ordered Hf0.25Zr0.5Ti0.25Te2 [#10] by r2SCAN+rVV10 (remark: doubtful: it includes the strain energy of another functional's geometry) -> formation energy from the elements -0.95 eV atom⁻¹